Simulation summary

| Crystal | Case | Theory | Remark | Result |
|---|---|---|---|---|
| TiN(111) terminated by a full NH layer at the next N lattice sites | reaction N-H* + SiH(NMe2)3 → N-SiH(NMe2)2* + HNMe2 (first ligand exchange), 0.93 nm² slab cell | r²SCAN+rVV10 | - | change in activation energy on including ZPE, with the adsorbed state as the initial state 0.08 eV; ZPE correction to the transition state energy, referenced to the separated reactants 0.09 eV; ΔZPE_ads before reaction 0.01 eV; zero-point vibrational energy (ZPVE) correction to the reaction energy between separated reactants and separated products 0.01 eV |
| β-Si<sub>3</sub>N<sub>4</sub>(0001) with 6.0 surface NH<sub>2</sub> and 6.0 surface NH species per square nanometre | reaction N-H* + HfCl4 → N-HfCl3* + HCl (first ligand exchange), 1.50 nm² slab cell | r²SCAN+rVV10 | - | change in activation energy on including ZPE, with the adsorbed state as the initial state -0.14 eV; ΔZPE_ads before reaction 0.05 eV |
| silicon (100)-(2×1) surface, dimer dangling bonds each saturated by one H | reaction Si-H* + MnCp2 → Si-Mn(C5H5)* + CpH (ligand exchange on a hydrogen-ended surface), 1.18 nm² slab cell | r²SCAN+rVV10 | its electronic state is in doubt; the saddle covers only a later part of the step | change in activation energy on including ZPE, with the adsorbed state as the initial state -0.01 eV; ZPE correction to the transition state energy, referenced to the separated reactants 0.06 eV |
| α-cristobalite SiO<sub>2</sub>(101) with a single-silanol surface concentration of 4.9 × 10¹⁴ cm⁻² | reaction O-GaEt2* + N2O → O-GaEt(OEt)* + N2 (oxidant's insertion; following O-H* + GaEt3 → O-GaEt2* + C2H6; the grafted Ga is bonded to one O and one OH of the surface), periodic cell with a 1.63 nm² cross section | r²SCAN+rVV10 | - | change in zero-point energy from the adsorbed initial state to the transition state -0.10 eV; ZPE correction to the TS energy (relative to separated reactants) -0.09 eV; ZPE correction to E<sub>ads</sub> (before reaction) 0.01 eV; change in zero-point energy from isolated reactants to isolated products -0.02 eV |
| amorphous Si<sub>2</sub>N<sub>2</sub>O surface with 1.7 NH<sub>2</sub>/nm², 3.4 OH/nm² and 3.4 NH/nm² | etch step (*NH)2(*O)Si(OH) + H2O(g) + H2O(g) → (*NH)(*O)Si(OH)2 + *NH2 + H2O(g) (H2O breaking the Si-N back bond, with a second H2O as the proton's relay), Si site with initial bond lengths Si-O 1.62, 1.66 Å and Si-N 1.70, 1.73 Å, breaking the 1.73 Å bond, 1.18 nm² cell | r²SCAN+rVV10 | one patch of a glass that a learned potential made; one site of one small amorphous model; the surface is metastable, as it has a lower form | ΔE<sub>ZPE</sub>, adsorbed reactant to TS -0.08 eV; zero-point energy correction to the TS energy with respect to the isolated reactants 0.14 eV; zero-point contribution to the pre-reaction co-adsorption energy of the two molecules 0.22 eV |
| otherwise H-passivated C(110) diamond surface | reaction H(g) + CH3* → CH4(g) (abstraction by a radical) at a surface C atom, neighbouring C site occupied by H, cell area 1.07 nm² | r²SCAN+rVV10 | - | change in activation energy on including ZPE, with the adsorbed state as the initial state 0.02 eV; ZPE correction to the transition state energy, referenced to the separated reactants 0.03 eV; ΔZPE_ads before reaction 0.01 eV; zero-point vibrational energy (ZPVE) correction to the reaction energy between separated reactants and separated products 0.12 eV |
| bare InP(110) | reaction Bi(CH3)3(g) → Bi(CH3)2* + CH3* (dissociative adsorption; Bi(CH3)2 goes to the P atom and CH3 to the In atom) at two bonded surface atoms (bare In and bare P), periodic cell with a 1.47 nm² cross section | r²SCAN+rVV10 | - | change in zero-point energy from the adsorbed initial state to the transition state -0.04 eV; ZPE correction to the TS energy (relative to separated reactants) -0.02 eV; ZPE correction to E<sub>ads</sub> (before reaction) 0.02 eV; ZPE correction to the reaction energy, separated reactants to product 0.01 eV |
| I-Ge(100) surface (2×1, 1 I on each dimer atom) | etch step (*Ge)2(*GeI)GeI + H2O(g) → (*Ge)2(*GeI)Ge(OH) + HI(g) (H2O replacing I), periodic slab with a lateral area of 1.28 nm² | r²SCAN+rVV10 | - | ΔE<sub>ZPE</sub>, adsorbed reactant to TS -0.02 eV; zero-point energy correction to the TS energy with respect to the isolated reactants 0.04 eV; ZPE correction to E<sub>ads</sub> (before reaction) 0.06 eV; zero-point contribution to ΔE<sub>rxn</sub> from separated reactants to separated products -0.09 eV |